α-quartz GeO2, complex of H in an interstitial position and substitutional N on the O site, charge +1, spin 1/2, about C1 symmetry, nucleus: Ge with 3 O at 1.71 to 1.73 Å and 1 N at 1.91 Å, 1.91 Å from the atom with the most spin, mean of 2 alike
functional: HSE06
germanium-73 quadrupole coupling constant (QCC): -43.8 MHz
asymmetry of the EFG tensor: 0.23
∫(ρ↑ − ρ↓) dV over the atom's Voronoi cell: -0.007 electrons
spin-up minus spin-down s occupation in the atom's PAW sphere: -0.004 electrons
p contribution to the site's PAW-sphere spin magnetisation: -0.012 electrons
atomic d spin population ρ_d (PAW sphere): 0.003 electrons